DFT results

SevenNet-0 (machine-learned potential) run on Co2AgAl3 (space group Cm) finished: V/N = 13.6 Å³ per atom